Computed values

1. Ag2 Ge1 Hg2 O5 (I4₁/amd): r2SCAN+rVV10 net magnetic moment 0.00 μB/atom